First-principles data

AlI3 [R-3] by derived from a calculation of effective masses (r2SCAN on HSE06+D3's structure, without spin-orbit coupling) → electron–hole mass asymmetry at the r²SCAN level (larger mean mass divided by smaller) 1.64
CsLuZnSe$_3$ [Cmcm, no. 63] by derived from a calculation of effective masses (r2SCAN on HSE06's structure, without spin-orbit coupling) → electron–hole mass asymmetry at the r²SCAN level (larger mean mass divided by smaller) 1.27
Ba2HgWO6 [Fm-3m] by derived from a calculation of effective masses (r2SCAN on HSE06's structure, without spin-orbit coupling) → electron–hole mass asymmetry at the r²SCAN level (larger mean mass divided by smaller) 1.74
CsGeF$_3$ [R3m, no. 160] by derived from a calculation of effective masses (r2SCAN on HSE06's structure, without spin-orbit coupling) → electron–hole mass asymmetry at the r²SCAN level (larger mean mass divided by smaller) 1.39